AlB2-type gadolinium disilicide by DFT-r2SCAN → maximum ρλ over the transport axes 29.1 ×10⁻¹⁶ Ω m²
NbCoSi [P4/nmm] by DFT-r2SCAN → maximum ρλ over the transport axes 26.4 ×10⁻¹⁶ Ω m²
YbIr3B2 [P6/mmm] by DFT-r2SCAN → maximum ρλ over the transport axes 22.5 ×10⁻¹⁶ Ω m²
Zr2Cu5Al [Pbam, #55] by DFT-r2SCAN → maximum ρλ over the transport axes 24.7 ×10⁻¹⁶ Ω m²
Cu4Se3Br [Pmn21, #31] by DFT-r2SCAN → maximum ρλ over the transport axes 32.7 ×10⁻¹⁶ Ω m²
Sc2ZrGa3 [Cmmm, #65] by DFT-r2SCAN → maximum ρλ over the transport axes 21.1 ×10⁻¹⁶ Ω m²
Mg2Ag4In3 [R-3m, #166] by DFT-r2SCAN → maximum ρλ over the transport axes 17.0 ×10⁻¹⁶ Ω m²
CuAuZn2 [Pmmn, #59] by DFT-r2SCAN → maximum ρλ over the transport axes 9.37 ×10⁻¹⁶ Ω m²
NdIrSi3 [I4mm, #107] by DFT-r2SCAN → maximum ρλ over the transport axes 20.7 ×10⁻¹⁶ Ω m²
Sc2ZrSi2 [P4/mbm, #127] by DFT-r2SCAN → maximum ρλ over the transport axes 20.8 ×10⁻¹⁶ Ω m²
Pd6InSn [P4/mmm] by DFT-r2SCAN → maximum ρλ over the transport axes 13.6 ×10⁻¹⁶ Ω m²
Mg2ZnAl [Amm2, #38] by DFT-r2SCAN → maximum ρλ over the transport axes 13.3 ×10⁻¹⁶ Ω m²
Mn3Rh4Sn [I4/mmm, #139] by DFT-r2SCAN → maximum ρλ over the transport axes 16.1 ×10⁻¹⁶ Ω m², transport spin polarization 20 %
Zr2Pd9Sb [P4/mmm] by DFT-r2SCAN → maximum ρλ over the transport axes 68.3 ×10⁻¹⁶ Ω m²
Ag2Zn [P-3m1] by DFT-r2SCAN → maximum ρλ over the transport axes 8.71 ×10⁻¹⁶ Ω m²
Ca2Pd3As2 [C2/m, #12] by DFT-r2SCAN → maximum ρλ over the transport axes 41.5 ×10⁻¹⁶ Ω m²